{"compound": "ZrTi2CrN4", "space_group": "P4/mmm", "system": "Nb atom occupying a Zr lattice site (Nb_Zr), 1/4 substitution", "method": "r²SCAN", "density of states within about 0.4 eV of the Fermi level [states/eV per atom]": 0.404, "spin polarisation near the Fermi level [%]": 5.76, "largest spin moment on one atom [μB]": 2.682}